Simulation summary

near-interface Si vacancy at SiO2 on Si(001) (model 3), site with 4 bonded Si neighbours, 8.8 Å into Si from interface 2 / HSE06 (remark: one site in one model; this method missed its lab check) / vertical level above valence band of Si (charge +1 to 0) 0.31 eV / relaxation energy after the vertical transition (charge +1 to 0) 0.30 eV / mass-weighted displacement ΔQ between the charge states (+1/0) 6.4 amu^½ Å
Si_2O≡Si• defect near the interface of the La-doped HfO2/SiO2/Si(001) stack, in the silicon layer, 0.4 Å away from interface 4 with SiO2, bottom (001) face / HSE06 (remark: one site in one model; this method failed its lab check) / vertical level above valence band of Si (charge +1 to 0) 0.71 eV / relaxation energy after the vertical transition (charge +1 to 0) 0.46 eV / mass-weighted displacement ΔQ between the charge states (+1/0) 3.4 amu^½ Å